Computed values

r2SCAN gives the (010) surface of Li3AuS2 (Ibam) (ending in Li over S) a specific surface energy of 0.6 J/m2.